Q: What does r2SCAN+rVV10 give for the reaction Ga-O + NH3 → Ga-NH2 + H-O of one molecule with one Ga-O bond in amorphous InGaZnO4 (at one 1.84 Å bond picked as typical, with the attacked Ga bonded to 4 O, and the leaving O to 2 Ga and 1 Zn at angles of 118° and 122° to the bond, before the molecule comes) (remark: a learned potential made the glass)?
A: The Bader effective charge of the Ga being attacked is 1.86 e and the partial charge (Bader) on the leaving O is -1.28 e.